First-principles data

fluorinated m-HfO₂(1̄11) slab with 18.3 F atoms per nm² of surface, O atom (bonded to C, and to Hf of the surface) of intact adsorbed CF3COOH, adsorbed at an areal density of 0.76/nm² / r2SCAN ΔSCF on r2SCAN+rVV10 geometries (remark: not checked against measurements; the surface is metastable, as it has a lower form; a bond of the surface opens) / O 1s XPS chemical shift referenced to the O atom bonded to C in the free CF₃COOH molecule 0.43 eV / initial-state term of ΔEB(O 1s) relative to O attached to C in CF₃COOH gas 1.94 eV / final-state contribution to the O 1s core-level shift relative to O bonded to C in gas-phase CF₃COOH -1.51 eV
oxygen vacancy (V_O) in the vicinity of the Al₂SiO₅/GaN(0001) interface, GaN(0001̄) N-face/amorphous Al₂SiO₅, interface 2, 1.5 Å into the Al₂SiO₅, site with 2 Al + 1 Si nearest neighbours / TASK (remark: one site in one model; a metastable level in HSE06; the same calculation in HSE06 missed its lab check) / E(+1/0) − EV, with EV of GaN 1.77 eV